Simulation summary

crystal; system; functional; remark; result
substitutional Ir on the Si site 0.5 Å below the Si/Ti-terminated C54-TiSi₂(131) surface; axes a < b < c, Ir relaxes off the site; rev-vdW-DF2; metastable, as a structure with a displaced host atom lies lower; "vertical offset of Ir above the highest atoms of the clean substrate -0.50 Å; distance of Ir from the ideal lattice position 1.47 Å; shortest Ir–Si distance 2.33 Å; shortest Ir–Ti distance 2.52 Å; Bader charge on Ir -1.80 e; maximum host-atom displacement 1.02 Å"
Ir-for-Ti substitution at one site 2.2 Å below the TiN(100) surface; -; rev-vdW-DF2; -; "vertical offset of Ir above the highest atoms of the clean substrate -2.03 Å; distance of Ir from the ideal lattice position 0.17 Å; shortest Ir–N distance 2.13 Å; shortest Ir–Ti distance 2.82 Å; Bader charge on Ir 0.66 e; maximum host-atom displacement 0.29 Å"